First-principles data

[r2SCAN+rVV10] low-cristobalite SiO₂(101) with 4.9 single silanol groups per square nanometre, reaction O-AlEt2* + H2O + H2O → O-AlEt(OH)* + C2H6 + H2O (co-reactant's ligand exchange; following O-H* + AlEt3 → O-AlEt2* + C2H6; the grafted Al is bonded to one O and one OH of the surface), surface supercell of 1.63 nm² (remark: not checked against measurements): binding energy of both co-adsorbed molecules before reaction, negative if bound = -1.57 eV, ΔE_rxn from the separated reactants to the separated products = -1.96 eV, reaction energy ΔE, separated reactants → adsorbed products (before desorption) = -3.22 eV, total desorption energy of the two gaseous products = 1.26 eV